Calculated properties

Q: What does transition-state theory on ωB97M-V//r2SCAN+rVV10 give for the etch step (*O)SiF3 + HCl(g) → *OH + SiClF3(g) (HCl breaking the last Si-O back bond; once the site has reacted with 2 HF) on α-cristobalite SiO₂(101) with a single-silanol density of 4.9 × 10^14 cm⁻² (surface unit cell of 1.63 nm²) (remark: r2SCAN+rVV10 missed its lab check on barriers)?
A: The log10 of the reaction rate per free site (s⁻¹) from the gas at 1 Torr and 25 °C is -15.1, the log10 of the reaction rate per free site (s⁻¹) from the gas at 1 Torr and 250 °C is -7.8, the log10 of the reaction rate per free site (s⁻¹) from the gas at 1 Torr and 600 °C is -3.9, the log10 of the kinetic constant in s⁻¹ for the adsorbed molecule passing over the barrier at 25 °C is -11.9, the log10 of the kinetic constant in s⁻¹ for the adsorbed molecule passing over the barrier at 250 °C is -1.8 and the log10 of the kinetic constant in s⁻¹ for the adsorbed molecule passing over the barrier at 600 °C is 3.5.

Q: What does transition-state theory on r2SCAN+rVV10 give for the etch step (*Si)2Si(OH)2 + H2O(g) → (*Si)Si(OH)3 + *SiH (H2O breaking the Si-Si back bond; once the site has reacted with 1 H2O) on hydrogen-terminated silicon (111) with one Si-H bond per top-layer atom (1.15 nm² supercell) (remark: this method missed its lab check on barriers)?
A: The log10 of the reaction rate per free site in s⁻¹ from the gas phase at 1 Torr and 25 °C is -13.0, the log10 of the reaction rate per free site in s⁻¹ from the gas phase at 1 Torr and 250 °C is -6.9, the log10 of the reaction rate per free site in s⁻¹ from the gas phase at 1 Torr and 600 °C is -3.6, the log base 10 of the per-second reaction rate constant of the adsorbed species at 25 °C is -9.9, the log base 10 of the per-second reaction rate constant of the adsorbed species at 250 °C is -0.8 and the log base 10 of the per-second reaction rate constant of the adsorbed species at 600 °C is 4.0.